First-principles data

Formula & Symmetry & Case & Functional & Remark & Result \\
\hline
ZnMn4O8 & R-3m & (01-12) surface, ending in 2 O over ZnMn2 & r2SCAN & - & work function φ 4.60 eV \\
BaSrTi2O6 & I4mm & O migration by the vacancy mechanism, charge: -2, path: the easiest that leads in all three directions & r²SCAN on a learned potential's paths & - & energy barrier for 3D migration 0.60 eV \\
bismite (Bi$_{2}$O$_{3}$) & - & $\mathrm{Zr_{Bi}}$, site 4e at 0.46 0.54 0.72, in the growth that favours it most & r²SCAN with HSE06 band edges & further charges may be stable & defect formation energy of the +1 charge state for E$_{F}$ at the valence band edge -0.83 eV; defect formation energy of the 0 charge state for E$_{F}$ at the valence band edge 1.91 eV; defect formation energy of the -1 charge state for E$_{F}$ at the valence band edge 4.65 eV \\
tetragonal ordered BeSn$_{0.5}$Ge$_{0.5}$P$_{2}$ & I$\bar{4}$ & $\mathrm{Sb_{Sn}}$ & r²SCAN with HSE06 band edges & further charges may be stable & (+/0) thermodynamic transition level above the valence band edge 1.28 eV; (+/0) thermodynamic transition level below the conduction band edge 0.35 eV \\
triclinic Ag$_{10}$Si$_{3}$S$_{11}$ & P$\bar{1}$ & $\mathrm{P_{Si}}$, site 2i at 0.48 0.21 0.46, in the growth that favours it most & r²SCAN with HSE06 band edges & further charges may be stable & defect formation energy of the +1 charge state for E$_{F}$ at the valence band edge -0.45 eV; defect formation energy of the -1 charge state for E$_{F}$ at the valence band edge 2.27 eV \\
YWO4 & Cmmm & (111) surface, ending in O over O and YW & r²SCAN+U & - & surface energy per unit area 0.95 J m⁻² \\
SrPdTeO6 & P312 & (11-22) surface, ending in O over 2 O, from the bulk band edges & HSE06 & - & electron affinity χ 4.37 eV \\
orthorhombic PdPS & Pbcn & - & r²SCAN+rVV10 & - & overall nucleus-to-nucleus thickness of the 2D sheet 4.14 Å; layer-to-layer distance in the crystal 6.70 Å; shortest interatomic distance between layers 3.27 Å \\
zinc-blende BAs & - & migration of the aluminum interstitial, charge state +3 & RPA+ on r²SCAN's orbitals & this method missed its lab check & migration energy E$_{m}$ for 3D transport 2.06 eV \\
cubic ordered GaAs$_{0.75}$P$_{0.25}$ & P$\bar{4}$3m & (100) surface, terminated by a half-occupied layer of As, with 2 Ga beneath, from the bulk band edges & HSE06 & - & E$_{vac}$ − E$_{VBM}$ 5.45 eV \\
rhombohedral Lu$_{4}$Ba$_{3}$O$_{9}$ & R32 & (10$\bar{1}$1) surface, terminated by 2 O, with Ba beneath, from the bulk band edges & r2SCAN & - & electron affinity χ 1.07 eV \\
UO3 & Pm-3m & interstitial Li & HSE06 & The perfect crystal gains by a distortion that a defect or a carrier set off in another calculation, so it is probably unstable at 0 K, and these numbers are for the undistorted form & (+/0) thermodynamic transition level above the valence band edge 2.17 eV; (+/0) thermodynamic transition level below the conduction band edge 1.07 eV \\